| Compound | Case | Method | Remark | Result |
|---|---|---|---|---|
| O-doped (101̄2)[12̄10] symmetric tilt GB in hcp Ru | area per solute atom of 0.69 nm² | r2SCAN | only its sign was checked against measurements | Rice-Wang change in cleavage work per impurity atom (negative when embrittling), impurity left in place on cleavage -3.23 eV; ΔW_sep (solute at its as-cleaved surface site) -0.76 J/m^2 |
| B–Ca pair (neutral atoms, isolated) | lowest-energy electronic solution found, classical scattering integral over the repulsive part of the pair potential, energy as E_CM | scalar-relativistic LDA | not checked against measurements | momentum transfer cross-section σ_mt at a collision energy of 100 eV 1.96 Å²; momentum transfer cross-section σ_mt at a collision energy of 300 eV 1.03 Å²; momentum transfer cross-section σ_mt at a collision energy of 1000 eV 0.407 Å²; momentum transfer cross-section σ_mt at a collision energy of 3000 eV 0.154 Å² |
| silicon | complex of a bismuth substitutional and chlorine at an interstitial site (Bi_Si–Clᵢ), net charge 0, C1 with pseudo-Cs symmetry | RPBE at r2SCAN's lattice | may depend on the cell's size and k-points | length of the defect's Cl-Si bond 2.122 Å |
| baddeleyite (zirconium oxide) | magnesium-for-zirconium substitution (Mg_Zr), charge -2, atom: O with 2 Zr at 2.00 to 2.09 Å and 1 Mg at 2.08 Å, 2.1 Å from the defect | PBEsol ΔSCF on r2SCAN geometries | such values missed their lab check | ΔE_B(O 1s) relative to the same site in the perfect lattice -0.79 eV; O 1s core-level binding energy shift relative to the average over O sites in the perfect crystal -1.01 eV |
| amorphous-phase LaAlO₃ | reaction La-O + H2O → La-OH + H-O of one molecule with one La-O bond, at a representative 2.67 Å La–O bond, with the attacked La coordinated by 7 O, and the leaving O by 1 Al and 3 La at 100°, 102° and 103° to that bond | r2SCAN+rVV10 | a learned potential made the glass | calculated supercell bandgap at the Γ point prior to insertion of the molecule 4.14 eV |
| C2 adsorbed on Si-terminated tetragonal WSi2(112) | - | r2SCAN+rVV10//rev-vdW-DF2 | the same calculation in rev-vdW-DF2 missed its lab check | E_form using CH₄ gas and H₂ gas as references 4.40 eV |
| TiCpCl3 adsorbed on N/Ti-terminated TiN(100) | - | detailed balance with unit sticking on rev-vdW-DF2 | this method missed its lab check on binding energies | log₁₀ of the desorption rate coefficient in s⁻¹ at 200 °C -2.6; log₁₀ of the desorption rate coefficient in s⁻¹ at 300 °C 0.8; log₁₀ of the desorption rate coefficient in s⁻¹ at 400 °C 3.1 |
| InGaZnO₄ with an amorphous structure | Ga atom (bonded to 4 O; 2.38 Å from the defect) at interstitial H (charge -1; as a hydroxyl; nearest metals Zn at 2.2 Å, Ga at 2.4 Å, Ga at 2.6 Å, In at 2.7 Å and Ga at 3.1 Å) | HSE06 on r2SCAN geometries | such values missed their lab check; a learned potential made the glass; the structure isn't a minimum in HSE06; metals trap two of the electrons, and in HSE06 such forms are almost never as stable as charge +1; includes a lasting rearrangement of the glass; the sign means little, as η is near 1 | gallium-71 quadrupolar coupling C_Q -10.6 MHz |
| amorphous indium-zinc oxide (1:3 In:Zn) | Zn atom (bonded to 3 O and 1 H; to 4 O without the defect; 1.79 Å from the defect) at an O vacancy holding one H (charge +1; as H on metal; the missing O was bonded to 1 In and 3 Zn; nearest metals Zn at 1.9 Å, Zn at 2.0 Å, In at 2.3 Å, Zn at 2.4 Å and Zn at 3.1 Å) | r2SCAN | not checked against measurements; a learned potential made the glass; without the cell's charged background, about 0.2 eV higher per unit of positive charge; with the core hole its sign may differ | initial-state Zn 1s core-level binding energy shift relative to the Zn average in the defect-free film 0.87 eV; ΔE_B(Zn 1s, initial state) with respect to the same site in the defect-free cell 0.78 eV |
| the gas-phase dissociation RuCp(allyl)(CO) → Ru(allyl)(CO) + Cp | - | ωB97M-V//ωB97X-D3(BJ) | not checked against measurements | 0 K bond dissociation energy 4.29 eV |
| clean (111) surface of aluminum | etch step ClF3(g) → Cl (on 1 Al) + 2 F (each on 1 Al) + F (on 2 Al) (ClF3 breaking its Cl-F bond), lateral cell area of 1.10 nm² | rev-vdW-DF2//r2SCAN+rVV10 | not checked against measurements | reaction energy relative to the separated reactants -11.75 eV |
| LiNbO3-type lithium tantalate | chlorine-for-oxygen substitution (Cl_O), growth conditions chosen to minimise the dopant's formation energy, chemical potentials of -2.38 eV (Cl) and -4.2 eV (O) referenced to the elements | r2SCAN with HSE06 band edges | not converged with the cell's size; not checked against measurements | E_form at the VBM (q = +1) -2.26 eV; defect formation energy with E_F halfway between the VBM and CBM 0.46 eV |
| clean germanium (111) surface with a 2×2 array of adatoms | reaction GeH4(g) → GeH3* + H* (dissociative adsorption; GeH3 goes to the Ge rest atom and H to the Ge adatom) at an adatom and the nearest rest atom (bare Ge and bare Ge), 1.66 nm² slab cell | r2SCAN+rVV10 | - | d_Ge-Ge (new bond, final state) 2.42 Å; d(H-Ge) of the new bond, product 1.55 Å |
| Pbcn-HfO₂ containing 6.25 at.% Sc (cation basis) and 3.12 at.% F (anion basis) | unstressed, disorder represented by a single Hf₃₀Sc₂O₆₂F₂ quasirandom cell | HSE06 on r2SCAN+rVV10 geometries | not checked against measurements | calculated band gap (counting any defect levels) 6.52 eV |
| 4H-silicon carbide | complex of a titanium-for-silicon substitution and a silicon vacancy defect (Ti_Si–Vac_Si), 4H polytype, charge -2, spin 1, on the hexagonal site of Si and the quasi-cubic site of Si, about Cs symmetry, nucleus: Si with 4 C at 1.83 to 1.91 Å, 1.83 Å from the atom with the most spin, mean of 2 alike, the 3rd highest in isotropic coupling's size of 3 such | r2SCAN on HSE06 geometries | the isotropic part lacks core polarization | ²⁹Si isotropic hf coupling (A_xx + A_yy + A_zz)/3 10.9 MHz; axial component b of the ²⁹Si hyperfine tensor (A∥ = a + 2b) -0.46 MHz |
| Ba-doped SrTiO₃ perovskite (1 Ba replacing Sr per 4 f.u.) | epitaxial (001) film, misfit strain 0%, Pm symmetry | PBEsol | not checked against measurements; for one orientation of the dopants | deformation energy vs. the unstressed lattice 0.1 meV per formula unit; average biaxial stress (+ tensile, − compressive) -0.1 GPa |